amorphous In-Ga-Zn-O (In:Ga:Zn = 2:1:3), O atom (bonded to 2 In, 1 Ga and 1 Zn; 3.73 Å from the defect) at interstitial H (charge -1; as a hydroxyl; nearest metals Zn at 2.5 Å, Zn at 2.6 Å, In at 2.7 Å, In at 2.9 Å and Zn at 2.9 Å) | r²SCAN (remark: not checked against measurements; a learned potential made the glass; it may ionize in a larger cell; metals trap two of the electrons, and in HSE06 such forms are almost never as stable as charge +1; without the cell's charged background, about 0.2 eV higher per unit of positive charge; with the core hole its sign may differ) | initial-state O 1s binding-energy shift (relative to its element's mean in the defect-free film): 0.25 eV | initial-state O 1s binding-energy shift (relative to the same atom without the defect): -0.23 eV
underdense amorphous InGaZnO4 of density 4.75 g/cm³, O atom (bonded to 2 In and 1 Ga at 1.82 to 2.31 Å), pristine structure from quench run 1 | HSE06 on r²SCAN geometries (remark: such values missed their lab check; a learned potential made the glass) | quadrupole coupling C_Q of ¹⁷O: 5.00 MHz
wurtzite GaN with Ca on 16.7% of the cation sites and Hf on 16.7% of the cation sites, stress-free, one quasi-random Ga32Ca8Hf8N48 cell, single domain | r²SCAN+rVV10 (remark: not checked against measurements) | elastic constant C11: 248 GPa | elastic constant C12: 126 GPa | elastic constant C13: 113 GPa | elastic constant C33: 222 GPa | elastic constant C44: 66 GPa
surface reaction SiBr3_ads → SiBr2_ads + Br_ads on single-crystal Mo(110) | optB88-vdW//rev-vdW-DF2 (remark: the same calculation in rev-vdW-DF2 missed its lab check; the saddle is mainly another motion than the bond's breaking; further bonds break past the saddle) | activation barrier from the adsorbed reactant: 0.05 eV
gaseous WO2(SiH2Cl)Cl | ωB97X-D3(BJ) | dipole moment: 1.74 D
the gas-phase dissociation 2-C4F6 → CF3CCCF2 + F, parent molecule: hexafluoro-2-butyne | r²SCAN-D4//ωB97X-D3(BJ) (remark: not checked against measurements) | bond dissociation energy at 0 K: 4.63 eV
gas-phase dissociative ionization e⁻ + Sn(nBu)Cl2 → SnCl2⁺ + nBu + 2 e⁻ | PBE0-D3(BJ)//ωB97X-D3(BJ) (remark: not checked against measurements) | thermochemical threshold energy at 0 K: 10.77 eV
free pair of neutral yttrium and cesium atoms, lowest potential curve found, separated-atom asymptote set to zero | scalar-relativistic PBE0 (remark: not checked against measurements) | interaction energy (0.35 Å apart): 8303.1 eV | interaction energy (0.4 Å apart): 5691.5 eV | interaction energy (0.45 Å apart): 4079.4 eV | interaction energy (0.5 Å apart): 3034.4 eV | interaction energy (0.6 Å apart): 1759.9 eV | interaction energy (0.7 Å apart): 1036.2 eV